DFT results

| Formula | System | Theory | Remark | Result |
|---|---|---|---|---|
| the reaction SiH3Cl* → SiH3* + Cl* on Si-terminated NiSi2(111) precovered with 7.8 CO per nm² | 1.15 nm² cell | rev-vdW-DF2 | this method missed its lab check on clean surfaces' barriers; the surface itself rearranges; the layer rearranges into a lower form than its reference; an adsorbed state may be short-lived; the layer has a lower arrangement that the search missed; counts from the reactant's rearranged layer; the top may be too high, as its layer is in a higher form than the reactant's; the layer is metastable | activation barrier from the adsorbed reactant 1.16 eV |
| COH(a) → CO(a) + H(a) on the Ir(100) facet | - | rev-vdW-DF2 | this method missed its lab check | activation barrier from the adsorbed reactant 0.84 eV |
| Si dangling bond with two Si and one O back bonds near the Si(001)/HfSiO4 interface | 0.7 Å into the Si from interface 1, the upper (001) face of Si against HfSiO4, total charge -1, reaction: Si-H → H in one of that atom's back bonds | DFT-r2SCAN | one path at one site in one model; the end is hardly a minimum; a carrier stays in the bands, so the reacting atoms have another charge; the same calculation in HSE06 missed its lab check | reverse barrier 0.02 eV; reaction energy (final less initial state) 1.91 eV |
| B on Si's site near the interface of pseudomorphic Si0.75Ge0.25 on Si(001) | d_int = 3.4 Å (in Si, from interface #1) | DFT-r2SCAN | one site in one model; shallow levels aren't counted | stable charge across the gap of Si0.75Ge0.25 -1 e |
| hydroxylated wurtzite ZnO(10-10), with 3.0 terminal OH, 3.0 bridging OH and 3.0 H2O per nm² | reaction O-H* + GaMe3 → O-GaMe2* + CH4 (first ligand exchange), 1.34 nm² cell | r2SCAN+rVV10 | - | H-C distance at the transition state (a bond that the reaction forms) 1.33 Å; Ga-O distance at the transition state (a bond that the reaction forms) 3.17 Å; O-H distance at the transition state (a bond that the reaction breaks) 1.33 Å; Ga-C distance at the transition state (a bond that the reaction breaks) 2.22 Å; lower bound on the transition state's imaginary frequency 992 cm-1 |
| GaN | substitutional boron on the gallium site adjacent to a beryllium interstitial defect (B_Ga–Be_i), charge +1, spin 1/2, about Cs symmetry, nucleus: Ga with 4 N at 1.93 to 2.08 Å, 2.5 Å from the atom with the most spin, mean of 2 alike | DD-PBE0 on HSE06 geometries | this charge is never the stable one; the isotropic part lacks core polarization | isotropic ⁶⁹Ga hyperfine coupling a -61.3 MHz; axial ⁶⁹Ga hyperfine coupling b (A∥ = a + 2b) 9.98 MHz |
| the reaction O2* → 2 O* on Rh(211) precovered with 5.6 Cl per nm² | 1.07 nm² cell | r2SCAN+rVV10//rev-vdW-DF2 | the same calculation in rev-vdW-DF2 missed its lab check on clean surfaces' barriers; any barrier to entering the layer is left out; the saddle is mainly another motion than the bond's breaking; the slab's lower magnetic state isn't used | energy of the transition state relative to the gas-phase reactant -1.01 eV |
| gallium zinc oxide (amorphous, 1 Ga per 2 Zn) | Zn atom (bonded to 4 O; 3.48 Å from the defect) at an O vacancy with one H 2.6 Å away (charge -1; as H on metal; the missing O was bonded to 4 Zn; the metals nearest to the vacant site are Zn at 1.5 Å, Zn at 1.6 Å, Zn at 1.8 Å, Zn at 2.1 Å and Zn at 3.5 Å) | DFT-r2SCAN | such values missed their lab check; a learned potential made the glass; metals trap two of the electrons, and in HSE06 such forms are almost never as stable as charge +1 | quadrupole coupling C_Q of ⁶⁷Zn 28.0 MHz; field-gradient asymmetry η 0.55 |
| the transition state of the gas-phase protolysis Cu(P(CH3)3)Cp + HCOOH → Cu(P(CH3)3)(HCOO) + CpH | singlet path | ωB97X-D3(BJ) | - | magnitude of the imaginary frequency 1278 cm-1; total Hirshfeld charge on the first reactant's atoms 0.22 e |
| Al(N(CH3)2) adsorbed on Al/Rh-terminated RhAl(110) precovered with 5.9 P per nm² | in-plane cell area 1.01 nm² | r2SCAN+rVV10//rev-vdW-DF2 | the same calculation in rev-vdW-DF2 missed its lab check on clean surfaces; the surface itself rearranges | formation energy (against Al(s), CH4(g), NH3(g) and H2(g)) -0.45 eV; change in adsorption energy from the clean surface (positive if weaker) -0.53 eV |
| the reaction Si2H6* → SiH3SiH2* + H* on Mo(110) precovered with 2.3 acac per nm² | 1.75 nm² cell, acac: acetylacetonate | optB88-vdW//rev-vdW-DF2 | not checked against measurements; it may split as it lands; an adsorbed state may be short-lived; the layer has a lower arrangement that the search missed | reaction energy (each species adsorbed separately) -1.03 eV |
| the gas-phase abstraction Ir(Me-amd)(CO)2 + NH2 → Ir(CH3NC(CH3)NCH2)(CO)2 + NH3 | Me-amd: N,N'-dimethylacetamidinate | r2SCAN-D4//ωB97X-D3(BJ) | the same calculation in ωB97M-V missed its lab check on transition metals' reaction enthalpies | reaction enthalpy at 298 K -83.3 kJ/mol |